First-principles data

DFT-r2SCAN predicts that an O atom (bonded to 1 In and 3 Zn; 2.67 Å from the defect) at an O vacancy holding two H (charge 0; as two H on metals; the missing O was bonded to 1 In, 1 Ga and 2 Zn; nearest metals Ga at 1.8 Å, Zn at 2.0 Å, In at 2.2 Å, Zn at 2.3 Å and In at 3.6 Å) in amorphous InGaZnO4 (cooled at 270 K/ps) (remark: not checked against measurements; a learned potential made the glass; with the core hole its sign may differ) has an initial-state O 1s core-level binding energy shift relative to the O average in the defect-free film of 0.22 eV and an O 1s binding energy shift without final-state effects, relative to the same atom in the absence of the defect of 0.27 eV.